Sn3Ag2Se8 (C2/m), (100) surface, 12.5 Å thin film by PBEsol -> surface energy γ -0.02 J/m2
CoRh2Fe (I-4m2), (100) surface, 3.6 Å thin film by BLYP (remark: doubtful: it includes the strain energy of another functional's geometry) -> surface energy γ 1.69 J/m2
WRh3 (P63/mmc), (10-10) surface, 4.7 Å film by HSE06 (remark: doubtful: it includes the strain energy of another functional's geometry) -> surface energy γ 2.66 J/m2
Hg2MgTe3 (Imm2), (010) surface, 13.8 Å thin film by PET-MAD-S 1.6+D3(BJ) (machine-learned potential) -> surface energy γ 0.29 J/m2
ordered Cs0.25Rb0.75Au (R-3m), (11-20) surface, 11.5 Å thin film by PET-OMat-S (machine-learned potential) -> surface energy γ 0.14 J/m2
NbTi2 (I4/mmm), (001) surface, 17.5 Å thin film by r2SCAN+SOC -> surface energy γ 1.68 J/m2
Mn2Hf (P6_3/mmc), (10-10) surface, 8.4 Å thin film by r2SCAN (remark: doubtful) -> surface energy γ 1.96 J/m2
Ni4YbP2 (P4_2/mnm), (001) surface, 5.3 Å thin film by MACE-MPA-0 (machine-learned potential) -> surface energy γ 1.80 J/m2
AgYMg2 (F-43m), (110) surface, 9.9 Å thin film by HSE06 (remark: doubtful: it includes the strain energy of another functional's geometry) -> surface energy γ 0.89 J/m2
CrLiKO4 (I-4), (100) surface, 13.8 Å thin film by r2SCAN -> surface energy γ 0.25 J/m2
AlHgSCl (P3m1), (11-20) surface, 9.1 Å thin film by r2SCAN+D3(BJ)-ATM -> surface energy γ 0.34 J/m2
V2In (I4/mmm), (110) surface, 8.9 Å film by HSE06 (remark: doubtful: it includes the strain energy of another functional's geometry) -> surface energy γ 2.03 J/m2